First-principles data

Calculations on C14H13N3OS in No. 2 with r2SCAN+rVV10 yield an electron occupation of the 2p subshell per nitrogen atom of 3.6, a VBM-referenced center of mass of the occupied N 2p partial DOS of -5.28 eV, an electron occupation of the 3p subshell per sulfur atom of 4.4 and a VBM-referenced center of mass of the occupied S 3p partial DOS of -1.20 eV.

Calculations on Ti4VNi3 in P4/mmm with r²SCAN yield an electron occupation of the 3d subshell per titanium atom of 2.9, a centre of gravity of the occupied Ti 3d states with respect to the Fermi energy of -2.07 eV, an electron occupation of the 3d subshell per vanadium atom of 3.9, a centre of gravity of the occupied V 3d states with respect to the Fermi energy of -1.62 eV, an electron occupation of the 3d subshell per nickel atom of 8.8 and a centre of gravity of the occupied Ni 3d states with respect to the Fermi energy of -2.64 eV.

Calculations on Y3AgSiSe7 in No. 173 with r²SCAN yield an electron occupation of the 4d subshell per silver atom of 9.7, a VBM-referenced center of mass of the occupied Ag 4d partial DOS of -3.99 eV, an electron occupation of the 4d subshell per yttrium atom of 1.7, an electron occupation of the 3p subshell per silicon atom of 2.3, an electron occupation of the 4p subshell per selenium atom of 4.7 and a VBM-referenced center of mass of the occupied Se 4p partial DOS of -2.42 eV.

Calculations on PuTcB2 in No. 62 with r²SCAN yield an electron occupation of the 6d subshell per plutonium atom of 2.5, a centre of gravity of the occupied Pu 6d states with respect to the Fermi energy of -3.17 eV, an electron occupation of the 5f subshell per plutonium atom of 5.2, a centre of gravity of the occupied Pu 5f states with respect to the Fermi energy of -1.24 eV, an electron occupation of the 4d subshell per technetium atom of 5.9 and a centre of gravity of the occupied Tc 4d states with respect to the Fermi energy of -2.43 eV.